DFT results

## cadmium-doped ZrO2 in the polar Pca2_1 phase, Cd on 3.12% of cation sites with compensating V_O on 1.56% of O sites, stress-free, one quasi-random Zr31CdO63 cell, single domain, axis 1 the long one and 3 along the polarization as counted from fluorite
DFT (PBEsol) results
remark: not checked against measurements
d33: -2.1 pm/V
d31: -1.7 pm/V
d32: -3.5 pm/V
d15: -2.5 pm/V
d24: 9.6 pm/V
effective d33,f of a film clamped by its substrate, along c: -3.81 pm/V

## a shorted capacitor of polar (Pca21) ZrO2 (001) between Nb(110) electrodes, 8 cation planes thick, bcc Nb strained to fit the film, abrupt single-domain model, polarization counted from cubic fluorite
RPBE on r2SCAN+rVV10 geometries results
remark: the same calculation in r2SCAN+rVV10 missed its lab check; includes any change in the interface's bonding
n-type SBH difference between polarization states (away from minus toward the electrode): 0.25 eV

## gas-phase reaction SbMe2(vinyl) → SbMe2 + vinyl
a collision-limit estimate on PBE0-D3(BJ) results
remark: not checked against measurements
upper-limit estimate of log10(k∞ / s⁻¹) at T = 200 °C: -11.3
upper-limit estimate of log10(k∞ / s⁻¹) at T = 300 °C: -6.1
upper-limit estimate of log10(k∞ / s⁻¹) at T = 400 °C: -2.4

## H2S on the clean rutile SnO2(110) surface, coverage 0.78 per nm², reacted: split into SH (on Sn) and H (on O), 1 S-H bond opened
RPBE-D3//r2SCAN+rVV10 results
remark: not checked against measurements; depends on the slab's thickness
reactive adsorption energy relative to the gas-phase molecule (negative = exothermic): -1.74 eV

## gaseous ZrO⁻, doublet, anion of: zirconium monoxide
ωB97X-D3(BJ) results
zirconium–oxygen distance: 1.758 Å

## gaseous NbF5(NH3)⁺, doublet, in loosely held pieces, cation of: amminepentafluoroniobium
ωB97X-D3(BJ) results
closest Nb-F distance: 1.821 Å
niobium–nitrogen distance: 4.542 Å

## AlN (wurtzite), Gd content 4.17% of cation sites, stress-free, one quasi-random Al46Gd2N48 cell
HSE06 hybrid DFT results
ε11^S (static, ⊥ c): 8.12
static k value along c at fixed strain: 9.66

## TiCl4 over W(110) half covered by a (2×1) O adlayer in threefold hollows, coverage 0.88 per nm², intact
r2SCAN+rVV10 results
remark: partly dissociated, with a bond stretched by over 18%; at best metastable, as a reacted form is lower in r2SCAN+rVV10
closest bonding distance of adsorbate Cl to surface W: 2.61 Å
closest bonding distance of adsorbate Ti to surface O: 2.06 Å
largest Δd(Ti-Cl) on adsorption: 0.494 Å